{"compound": "Ba3O6Rh", "space_group": "C2/m, no. 12", "method": "MACE-MPA-0 (machine-learned potential)", "remark": "not the ground state", "cell volume per atom [Å3/atom]": 18}
{"compound": "CCu2LaRu2", "space_group": "P4/mmm, no. 123", "method": "hybrid DFT (HSE06)", "ΔEf [eV/atom]": -0.1}